DFT results

## 2H-BaMnO3 (space group P63/mmc), species: CO2, start: crystal
DFT-PBE results
−ΔE<sub>rxn</sub> for CO<sub>2</sub> uptake: 1.08 eV per molecule
gravimetric CO<sub>2</sub> uptake in the first step: 11.0 %

## CaSn<sub>2</sub>Se<sub>3</sub> (space group P-3m1)
r²SCAN+rVV10 results
magnetization M: 0.0 μB per atom

## Ba<sub>2</sub>CoO<sub>3</sub>I (space group P4/nmm)
r²SCAN+U+rVV10 results
energy relative to the most stable decomposition products: 37 meV atom⁻¹

## BaHgO2 (space group P63/mmc)
HSEsol results
calculated bandgap: 3.9 eV

## Ba<sub>3</sub>P<sub>4</sub>O<sub>13</sub> (space group P1)
DFT-r2SCAN results
magnetization M: 0.0 μB per atom

## BaLa<sub>2</sub>PtO<sub>5</sub> (space group P4/mbm)
PET-MAD corrected by r²SCAN results
mean linear thermal expansion coefficient from 300 to 1200 K by molecular dynamics with a DFT-corrected potential: 13.8 ppm/°C
abs(mean α<sub>L</sub>) over 300–1200 K: 13.8 ppm/°C
axial CTE anisotropy α<sub>max</sub> − α<sub>min</sub> (300–1200 K, MD with a DFT-corrected potential): 9.9 ppm/°C

## LaTaO<sub>3</sub>(TeO<sub>3</sub>) (space group P2<sub>1</sub>/m)
DFT-PBE results
theoretical density: 5.43 g cm⁻³
energy relative to the most stable decomposition products: 63 meV atom⁻¹
cohesive energy E<sub>c</sub>: 6.16 eV atom⁻¹

## MgC2 (space group P42/mnm)
DD-r²SCANH results
calculated bandgap: 4.8 eV